Simulation summary

Task: estimate the DFT-PBE result for M'-YTaO4 in P2/c.
Answer: relative energy E<sub>rel</sub> (reference: P-4m2 structure) -253.3 meV per atom